Computed values

HSE06+SOC predicts that MgMo3S4 (space group P-1, #2) has an intrinsic carrier conc. (T = 900 K) of 4.5e+15 cm⁻³. r2SCAN+rVV10 gives rock-salt PbPo a heat capacity per unit mass at constant volume and 298 K of 0.119 J/g·K. r²SCAN predicts that LiPrO2 (space group P21/c) has an atomic volume of 13 Å³ per atom. r2SCAN+SOC gives holes in PtAu2F6 (space group P2_1/c, #14) (remark: The undoped crystal's own electrons and holes change the coefficient by 10 μV/K or more up to 10¹⁹ per cm³ at 600 K and up to 10²⁰ at 900 K, and the second set's often at heavier doping and lower temperature too. Those values hang on the gap, and on giving electrons and holes the same relaxation time. r2SCAN usually makes a gap too narrow. HSE06 gives these bands a gap of 1.52 eV) a thermopower at 600 K for a doping level of 1e+18 cm⁻³ of 263 μV/K, a thermopower at 600 K for a doping level of 1e+19 cm⁻³ of 551 μV/K, a thermopower at 600 K for a doping level of 1e+20 cm⁻³ of 376 μV/K and a thermopower at 600 K for a doping level of 1e+21 cm⁻³ of 186 μV/K. r²SCAN predicts that cubic SrF2 (space group Fm-3m, #225) has an rms vibrational amplitude of strontium along a single axis at T = 298 K of 0.082 Å and an rms vibrational amplitude of fluorine along a single axis at T = 298 K of 0.100 Å. r2SCAN+rVV10 predicts that BiInSe2 (space group R3m) has a Bi-projected mean phonon frequency of 71 cm-1, an In-projected mean phonon frequency of 59 cm-1 and a Se-projected mean phonon frequency of 110 cm-1. r2SCAN and HSE06 gives AgPtF6 (space group P-1, #2) a frequency ω of the strongest infrared-active mode of 563 cm-1, an integrated intensity of the strongest infrared absorption band of 461 km/mol, a ΣI_IR of 1779 km/mol and a highest polar longitudinal optical phonon frequency of 643 cm-1. r²SCAN gives perovskite SrHfS3 (calculated at 600 K) a cubic-to-harmonic force ratio in percent at classical thermal displacements of 25, a four-phonon scattering as a percentage of all scattering of heat-carrying phonons of 15 and a Wigner coherence term as a percentage of total κ_L of 27. r2SCAN+SOC predicts that n-type carriers in SrCaCr2O8 (space group I-4m2, #119) has a thermopower at 900 K for a doping level of 1e+18 cm⁻³ of -694 μV/K, a thermopower at 900 K for a doping level of 1e+19 cm⁻³ of -496 μV/K, a thermopower at 900 K for a doping level of 1e+20 cm⁻³ of -301 μV/K and a thermopower at 900 K for a doping level of 1e+21 cm⁻³ of -129 μV/K. r²SCAN gives In3SnO6 (space group R-3) (at 300 K) (remark: metallic, and in good metals electrons carry most of the heat; the lattice part leaves out scattering by electrons, so may be too high) a κ_e (Wiedemann–Franz, 300 K) of 44 W m⁻¹ K⁻¹, a phonon thermal conductivity along the a axis of 4.8 W m⁻¹ K⁻¹, a lattice thermal conductivity along the b axis of 4.8 W m⁻¹ K⁻¹ and a LTC along the c-axis of 4.0 W m⁻¹ K⁻¹. r²SCAN gives Zr2NiAs2 (space group P6_3/mmc, #194) an rms vibrational amplitude of zirconium along a single axis at T = 0 K of 0.038 Å, an rms vibrational amplitude of nickel along a single axis at T = 0 K of 0.044 Å and an rms vibrational amplitude of arsenic along a single axis at T = 0 K of 0.037 Å. r2SCAN and r2SCAN+rVV10 predicts that MgGa2Te4 (space group I-42m) has an electronic contribution to the dielectric constant of 8.03, an ionic dielectric constant ε_ion of 2.57, a refractive index of 2.83, a birefringence δ of 0.107, a R (below E_g) of 0.229 and an electronic polarisability of 37.1 Å³ per formula unit. r2SCAN+SOC gives n-type carriers in BaAgAlF6 (space group P312, #149) a thermopower at 900 K for a doping level of 1e+18 cm⁻³ of -576 μV/K, a thermopower at 900 K for a doping level of 1e+19 cm⁻³ of -379 μV/K and a thermopower at 900 K for a doping level of 1e+20 cm⁻³ of -191 μV/K. HSE06+SOC predicts that holes in BaRh2Ge2 (space group I4/mmm, #139) has a thermopower at 600 K for a doping level of 1e+18 cm⁻³ of 2 μV/K, a thermopower at 600 K for a doping level of 1e+19 cm⁻³ of 2 μV/K, a thermopower at 600 K for a doping level of 1e+20 cm⁻³ of 2 μV/K and a thermopower at 600 K for a doping level of 1e+21 cm⁻³ of 3 μV/K. r2SCAN+rVV10 predicts that Ca2CdAs2 (space group Cmc2_1, #36) (calculated at 600 K) has a median phonon mean free path for heat conduction of 17 nm, a median group velocity v_g of the heat carriers of 2.3 km/s and a median relaxation time τ of the heat carriers of 5.4 ps. r2SCAN+SOC gives Y3Ag3TiS8 (space group R-3m) (remark: The undoped crystal's own electrons and holes change the coefficient by 10 μV/K or more up to 10¹⁹ per cm³ at 900 K, and the second set's often at heavier doping and lower temperature too. Those values hang on the gap, and on giving electrons and holes the same relaxation time. r2SCAN usually makes a gap too narrow. HSE06 gives these bands a gap of 1.70 eV) an intrinsic carrier conc. (T = 600 K) of 9.8e+16 cm⁻³ and an intrinsic carrier conc. (T = 900 K) of 3.3e+18 cm⁻³.